Q: What does DFT-PBE give for a nanosheet of ordered WS₁.₅Se₀.₅ (remark: doubtful)?
A: The CBM depth below vacuum is 4.01 eV.

Task: estimate the PBEsol+D3(BJ) result for a nanosheet of ordered InTe₀.₅Se₀.₅ (remark: doubtful).
Answer: CBM depth below vacuum 4.14 eV

Q: What does DFT-PBEsol give for a nanosheet of MoSSe?
A: The CBM depth below vacuum is 4.00 eV.

Task: estimate the DFT-PBE result for a nanosheet of AsScSe₂Te (remark: doubtful).
Answer: CBM depth below vacuum 5.03 eV

Q: What does DFT (LDA) give for a sheet of InGaTe2 (remark: doubtful)?
A: The CBM depth below vacuum is 4.17 eV.

Q: What does DFT-PBE give for a nanosheet of AlGaIn₄Se₃Te₃ (remark: doubtful)?
A: The CBM depth below vacuum is 3.96 eV.

Task: estimate the DFT-r2SCAN result for a nanosheet of ClInO.
Answer: CBM depth below vacuum 4.66 eV

Q: What does DFT-PBE give for a sheet of GeBi2Te4 (+1% uniaxial strain along a shortest lattice vector) (remark: doubtful)?
A: The CBM depth below vacuum is 4.37 eV.